| crystal | space group | system | functional | atomic volume [Å³/atom] |
|---|---|---|---|---|
| CdZnSeTe | P3m1 | -4.5% biaxial strain in the (0001) plane | PET-MAD-S 1.6 (machine-learned potential) | 27 |
| Co2HfSi2 | I4/mmm, no. 139 | P = 6 GPa | PET-OMAD-S (machine-learned potential) | 13 |
| TiSi3C4 | P-4m2, no. 115 | - | WC | 11 |
| Rb2ZrClI3Br2 | Cm, no. 8 | uniaxial [001] strain of +1% | LDA | 34 |